When pyrite-type PtBi2 [Pa-3] is calculated with r²SCAN, the free-carrier plasma frequency is 3.4 eV, the rms Fermi velocity √⟨v_F²⟩ is 0.64 ×10⁶ m/s, the N_↑(E_F) + N_↓(E_F) is 0.28 per eV per atom, the EPC constant λ is 0.23, the λ_tr is 0.22 and the median phonon energy weighted by α_tr²F(ω)/ω is 9.2 meV.